Computed values

model ruthenium native oxide, disordered RuO2 on Ru(0001), OH density 3.8 per nm², reaction O-[C4H12NSi]* + MoCl5 → O-MoCl4* + [C4H12NSi]Cl* at a full inhibitor layer of bis(dimethylamino)dimethylsilane (bound by SiMe2(NMe2)2 + H* → SiC4H12N* + C2H7N; 1.9 per nm²), less one molecule per cell,, lateral cell area: 1.57 nm² by r2SCAN+rVV10 (remark: not checked against measurements; a lower path may exist; from a constrained structure, not a true saddle; its electronic state is in doubt; one patch of a glass that a learned potential made) => activation barrier from the adsorbed state 5.51 eV
the reactant complex of the gas-phase oxidative addition RhCp + NH3 → RhH(NH2)Cp, triplet by ωB97X-D3(BJ) => entropy change from the isolated reactants at 298 K and 1 bar -108.4 J/(mol K), overall charge on the first reactant's atoms by Hirshfeld (stockholder) partitioning -0.20 e, summed atomic spin populations Σρ_spin of the reactant 1 fragment 1.94
melt-quenched amorphous InGaZnO4 (quench rate 270 K/ps), O atom (bonded to 2 Ga and 1 Zn; 3.41 Å from the defect) at an O vacancy holding one H (charge -1; as H on metal; the missing O was bonded to 1 In and 3 Zn; nearest metals In at 1.6 Å, In at 1.8 Å, Zn at 2.0 Å, Zn at 3.6 Å and In at 3.9 Å) by LAK on r2SCAN geometries (remark: such values missed their lab check; a learned potential made the glass; metals trap two of the electrons, and in HSE06 such forms are almost never as stable as charge +1; includes a lasting rearrangement of the glass) => ¹⁷O QCC (C_Q) 5.32 MHz
rock-salt titanium mononitride (Fm-3m), H interstitial, at the global minimum of its migration energy profile by PBEsol (remark: a rival form or path lies close; not checked against measurements) => diagonal component of the isotropic elastic dipole tensor, P_11 = P_22 = P_33 (positive for lattice expansion) 4.9 eV